First-principles data

Within DD-r²SCAN, a Pd_Si center in quartz (silica) (No. 154) (net magnetization 0 μB (q = -2), 1 μB (q = -3)) (remark: an unsure charge correction; a lower state was found) is found to have a transition level above valence band (-2/-3) of 9.42 eV and a transition level below conduction band (-2/-3) of 1.16 eV.

A Cr_Cu center in cuprite cuprous oxide was studied in HSE06 hybrid DFT (remark: spin-orbit coupling matters here, and is left out; less sure for a partly filled d or f shell; this method missed its lab check), where its transition level above valence band (+1/0) equals 0.80 eV and its transition level below conduction band (+1/0) equals 1.23 eV.

Li adatom on free-standing monolayer 2H-MoSe2 was studied in HSE06 hybrid DFT (remark: the defect holds the carrier little better than the perfect sheet does; such values missed their lab check), where its transition level above valence band (0/-1) equals 2.16 eV, its transition level below conduction band (0/-1) equals -0.18 eV and its transition level relative to the vacuum level (0/-1) equals -3.56 eV.

Within HSE06 hybrid DFT, a Ta_i center in monoclinic hafnium oxide (No. 14) (net magnetization 0 μB (q = +5), 1 μB (q = +4)) (remark: the same atoms are lower as another defect; an unsure charge correction) is found to have a transition level above valence band (+5/+4) of 2.21 eV and a transition level below conduction band (+5/+4) of 3.51 eV.

Within HSE06 hybrid DFT, substitutional N on the O site in amorphous Ga-Zn-O (Ga:Zn = 5:1) (at the oxygen site whose three bonds to gallium measured 1.83, 1.84 and 1.92 Å before defect formation) (remark: a learned potential made the glass; not checked against measurements, and a related check on crystals missed; one site in one model) is found to have a transition level above valence band (+1/-1) of 1.37 eV.

Within DD-RSH-CAM, a Zn_As center in monoclinic arsenic triselenide (No. 14) (Wyckoff position 4e, coordinated by 3 Se at 2.42 Å on average) (remark: a charge may not be stable; this method missed its lab check) is found to have a transition level above valence band (+1/-1) of 0.66 eV and a transition level below conduction band (+1/-1) of 1.53 eV.

Within DD-RSH-CAM, a Pt_i center in ferroelectric orthorhombic zirconia (remark: a lower state may be missing; the guest may have taken a host atom's site; spin-orbit coupling matters here, and is left out; less sure for a partly filled d or f shell; this method missed its lab check) is found to have a transition level above valence band (0/-2) of 4.50 eV and a transition level below conduction band (0/-2) of 1.97 eV.

Bi on B's site in free-standing monolayer h-BN was studied in r²SCAN+rVV10 (remark: such values missed their lab check), where its transition level above valence band (0/-1) equals 4.69 eV and its transition level relative to the vacuum level (0/-1) equals -1.35 eV.

Within HSE06 hybrid DFT, a Ti_i center in HfZrO4 (HZO) (No. 65) (remark: a lower state may be missing; less sure for a partly filled d or f shell; the host's gap may be too narrow; this method missed its lab check) is found to have a transition level above valence band (+4/+3) of 2.80 eV, a transition level below conduction band (+4/+3) of 2.52 eV, a transition level above valence band (+3/+2) of 3.80 eV, a transition level below conduction band (+3/+2) of 1.52 eV, a transition level above valence band (+2/+1) of 4.37 eV and a transition level below conduction band (+2/+1) of 0.95 eV.

Within HSE06 hybrid DFT, Al on Ga's site in free-standing monolayer GaS (remark: such values missed their lab check) is found to have a transition level above valence band (0/-1) of 3.56 eV, a transition level below conduction band (0/-1) of -0.32 eV and a transition level relative to the vacuum level (0/-1) of -3.22 eV.

Within G₀W₀@r²SCAN + r²SCAN relaxation energies, Ba on Si's site in zinc-blende GeSi (F-43m) (remark: not converged with the cell's size; not checked against measurements) is found to have a transition level above valence band (0/-1) of 0.87 eV.

Sn_Si–Al_Si in Si (silicon) (lowest-energy configuration for each charge state) was studied in HSE06 hybrid DFT (remark: the pair may not be bound), where its transition level above valence band (0/-1) equals 0.21 eV, its pressure coefficient of the transition level's height above the valence band (0/-1) equals -1 meV/GPa and its pressure coefficient of the transition level's depth below the conduction band (0/-1) equals -16 meV/GPa.